Simulation summary

Q: What does rev-vdW-DF2 give for the band of the torsion of OH bonded to B (one mode per cell) at the reacting site before the step B-O-H* + HfCl4 → B-O-HfCl3* + HCl (earlier: BCl3 binds at O-H and loses Cl as HCl, then H2O replaces the grafted group's Cl with OH, releasing HCl (twice)) on OH-terminated α-cristobalite SiO$_{2}$(101) with 4.9 single Si-OH groups per nm² (1.6 nm² cell) (remark: not checked against measurements)?
A: The infrared intensity per cell for polarization perpendicular to the surface is 71 km/mol.